Computed values

r2SCAN predicts that La2Pd3ZnGa4 in P-4m2 has an elastic constant C11 of 147 GPa, an elastic constant C12 of 61.8 GPa, an elastic constant C13 of 91.4 GPa, an elastic constant C33 of 122 GPa, an elastic constant C44 of 29.5 GPa and an elastic constant C66 of 6.1 GPa.
r2SCAN+U gives MgFeIrO6 in P-31c an elastic constant C11 of 301 GPa, an elastic constant C12 of 124 GPa, an elastic constant C13 of 111 GPa, an elastic constant C33 of 233 GPa, an elastic constant C44 of 97.4 GPa and an elastic constant C15 of -14.2 GPa.
r2SCAN gives Sc5VN6 in C2/m an elastic constant C44 of 149 GPa, an elastic constant C55 of 141 GPa, an elastic constant C66 of 156 GPa, an elastic constant C15 of 29.3 GPa, an elastic constant C25 of -24.5 GPa and an elastic constant C35 of 13.4 GPa.
r2SCAN predicts that MnNi2Au in P4/mmm has an elastic constant C11 of 250 GPa, an elastic constant C12 of 129 GPa, an elastic constant C13 of 137 GPa, an elastic constant C33 of 226 GPa, an elastic constant C44 of 113 GPa and an elastic constant C66 of 99.1 GPa.
r2SCAN predicts that half-Heusler MnIrSb in F-43m has an elastic constant C11 of 190 GPa, an elastic constant C12 of 112 GPa and an elastic constant C44 of 49.4 GPa.
r2SCAN+rVV10 gives SO3 in P21/c an elastic constant C11 of 27.0 GPa, an elastic constant C12 of 10.6 GPa, an elastic constant C13 of 9.3 GPa, an elastic constant C22 of 72.7 GPa, an elastic constant C23 of 2.1 GPa and an elastic constant C33 of 24.1 GPa.
r2SCAN gives La8Cu2In in C2/m an elastic constant C46 of -3.3 GPa.
r2SCAN+rVV10 predicts that LaBiS3 in P21/m has an elastic constant C44 of 25.5 GPa, an elastic constant C55 of 14.0 GPa, an elastic constant C66 of 42.7 GPa, an elastic constant C15 of -7.2 GPa, an elastic constant C25 of -2.1 GPa and an elastic constant C35 of -8.3 GPa.
r2SCAN gives EuMg2H6 in P4/mmm an elastic constant C11 of 89.5 GPa, an elastic constant C12 of 8.2 GPa, an elastic constant C13 of 31.0 GPa, an elastic constant C33 of 93.6 GPa, an elastic constant C44 of 18.0 GPa and an elastic constant C66 of 38.1 GPa.
r2SCAN+U gives MgCoBO4 in Pnma an elastic constant C11 of 276 GPa, an elastic constant C12 of 105 GPa, an elastic constant C13 of 103 GPa, an elastic constant C22 of 364 GPa, an elastic constant C23 of 130 GPa and an elastic constant C33 of 429 GPa.
r2SCAN+U gives CuNi2SbO6 in R3 an elastic constant C11 of 323 GPa, an elastic constant C12 of 142 GPa, an elastic constant C13 of 129 GPa, an elastic constant C33 of 282 GPa, an elastic constant C44 of 92.8 GPa and an elastic constant C14 of 2.3 GPa.
r2SCAN predicts that V5Ga2C3 in R-3m has an elastic constant C11 of 387 GPa, an elastic constant C12 of 87.9 GPa, an elastic constant C13 of 134 GPa, an elastic constant C33 of 352 GPa, an elastic constant C44 of 158 GPa and an elastic constant C14 of -0.1 GPa.
r2SCAN predicts that Hf4Fe3Cu in P4/mmm has an elastic constant C11 of 249 GPa, an elastic constant C12 of 79.3 GPa, an elastic constant C13 of 95.7 GPa, an elastic constant C33 of 251 GPa, an elastic constant C44 of 61.0 GPa and an elastic constant C66 of 57.4 GPa.
r2SCAN predicts that Ti2Ni2Pd in P4/mbm has an elastic constant C11 of 288 GPa, an elastic constant C12 of 134 GPa, an elastic constant C13 of 139 GPa, an elastic constant C33 of 236 GPa, an elastic constant C44 of 76.7 GPa and an elastic constant C66 of 92.9 GPa.
r2SCAN gives Gd2SCl4 in C2/c an elastic constant C46 of 5.8 GPa.
r2SCAN predicts that Ti2MoCo in Fm-3m has an elastic constant C11 of 317 GPa, an elastic constant C12 of 98.8 GPa and an elastic constant C44 of 58.4 GPa.
r2SCAN predicts that Sc4Rh5In in P4/mmm has an elastic constant C11 of 248 GPa, an elastic constant C12 of 114 GPa, an elastic constant C13 of 102 GPa, an elastic constant C33 of 264 GPa, an elastic constant C44 of 63.1 GPa and an elastic constant C66 of 70.8 GPa.
r2SCAN+rVV10 predicts that Cs4Au6S5 in P31m has an elastic constant C11 of 29.0 GPa, an elastic constant C12 of 14.0 GPa, an elastic constant C13 of 14.1 GPa, an elastic constant C33 of 18.6 GPa, an elastic constant C44 of 10.9 GPa and an elastic constant C15 of 4.0 GPa.
r2SCAN gives PdSi3P2 in P1 an elastic constant C11 of 175 GPa, an elastic constant C12 of 70.6 GPa, an elastic constant C13 of 90.1 GPa, an elastic constant C22 of 237 GPa, an elastic constant C23 of 56.2 GPa and an elastic constant C33 of 205 GPa.
r2SCAN predicts that Ba2Pd4InGe3 in P-4m2 has an elastic constant C11 of 117 GPa, an elastic constant C12 of 50.9 GPa, an elastic constant C13 of 71.1 GPa, an elastic constant C33 of 95.5 GPa, an elastic constant C44 of 31.8 GPa and an elastic constant C66 of 12.1 GPa.
r2SCAN+rVV10 gives CH4NaO7P2Sm in P21/c an elastic constant C44 of 32.7 GPa, an elastic constant C55 of 49.5 GPa, an elastic constant C66 of 29.2 GPa, an elastic constant C15 of 14.6 GPa, an elastic constant C25 of -2.0 GPa and an elastic constant C35 of 9.8 GPa.
r2SCAN gives MgCoSn in P4/nmm an elastic constant C11 of 138 GPa, an elastic constant C12 of 16.8 GPa, an elastic constant C13 of 40.5 GPa, an elastic constant C33 of 135 GPa, an elastic constant C44 of 15.0 GPa and an elastic constant C66 of 45.8 GPa.
r2SCAN gives Cu2HgGeSe2S2 in Fmm2 an elastic constant C44 of 34.6 GPa, an elastic constant C55 of 33.9 GPa and an elastic constant C66 of 16.3 GPa.
r2SCAN predicts that LaScPd2Ge2 in P-3m1 has an elastic constant C11 of 212 GPa, an elastic constant C12 of 94.5 GPa, an elastic constant C13 of 56.2 GPa, an elastic constant C33 of 154 GPa, an elastic constant C44 of 44.2 GPa and an elastic constant C14 of 13.9 GPa.
r2SCAN predicts that YAgF4 in I41/amd has an elastic constant C11 of 126 GPa, an elastic constant C12 of 77.4 GPa, an elastic constant C13 of 66.3 GPa, an elastic constant C33 of 160 GPa, an elastic constant C44 of 27.3 GPa and an elastic constant C66 of 24.2 GPa.
r2SCAN gives Y2CuGe2 in C2/m an elastic constant C44 of 71.2 GPa, an elastic constant C55 of 49.3 GPa, an elastic constant C66 of 66.1 GPa, an elastic constant C15 of -13.8 GPa, an elastic constant C25 of 13.0 GPa and an elastic constant C35 of 3.8 GPa.
r2SCAN predicts that Ti5GeSi2 in I4/mcm has an elastic constant C11 of 303 GPa, an elastic constant C12 of 56.5 GPa, an elastic constant C13 of 88.5 GPa, an elastic constant C33 of 189 GPa, an elastic constant C44 of 88.6 GPa and an elastic constant C66 of 99.0 GPa.
r2SCAN predicts that CaBi2O6 in P-31m has an elastic constant C11 of 200 GPa, an elastic constant C12 of 104 GPa, an elastic constant C13 of 53.6 GPa, an elastic constant C33 of 90.7 GPa, an elastic constant C44 of 41.9 GPa and an elastic constant C15 of 7.3 GPa.
r2SCAN gives Ta2Zn3Al in P63/mmc an elastic constant C11 of 321 GPa, an elastic constant C12 of 87.3 GPa, an elastic constant C13 of 105 GPa, an elastic constant C33 of 288 GPa and an elastic constant C44 of 114 GPa.
r2SCAN predicts that InO2H in Pnnm has an elastic constant C11 of 274 GPa, an elastic constant C12 of 140 GPa, an elastic constant C13 of 122 GPa, an elastic constant C22 of 276 GPa, an elastic constant C23 of 113 GPa and an elastic constant C33 of 284 GPa.
r2SCAN gives Li2CaHfF8 in I-4 an elastic constant C11 of 128 GPa, an elastic constant C12 of 53.0 GPa, an elastic constant C13 of 59.3 GPa, an elastic constant C33 of 152 GPa, an elastic constant C44 of 37.4 GPa and an elastic constant C66 of 21.8 GPa.
r2SCAN+U predicts that MgFeAlCr3O8 in P1 has an elastic constant C24 of -2.7 GPa, an elastic constant C25 of -6.2 GPa, an elastic constant C26 of 2.4 GPa, an elastic constant C34 of -4.1 GPa, an elastic constant C35 of -0.9 GPa and an elastic constant C36 of 2.2 GPa.